Simulation summary

monoclinic YLaK2O4 in P2/m by DFT (LDA) (remark: doubtful: it includes the strain energy of another functional's geometry) -> E_f -3.00 eV/atom
monoclinic ZrHfB in P2/m by DFT-PBEsol -> E_f -0.52 eV/atom
tetragonal NiV in P4/mmm by DFT-PBEsol -> E_f -0.20 eV/atom
hexagonal FeHfAs in P-62m by DFT-HSE06 (remark: not the ground state; doubtful) -> E_f -0.65 eV/atom
orthorhombic Au2CaSiSe4 in I222 by DFT-PBEsol (remark: doubtful: it relaxed to a cell whose proportions differ from the given one's by over 8%) -> E_f -0.62 eV/atom
orthorhombic CBr2Se4 in Pna2_1 by r²SCAN+rVV10 (remark: doubtful: it includes the strain energy of another functional's geometry) -> E_f 0.06 eV/atom
orthorhombic PbCsBr3 by DFT-r2SCAN (remark: doubtful: it includes the strain energy of another functional's geometry) -> E_f -1.62 eV/atom
monoclinic Fe2Ba2LiN3 in C2/c by SCAN+rVV10 (remark: doubtful: it includes the strain energy of another functional's geometry) -> E_f -0.73 eV/atom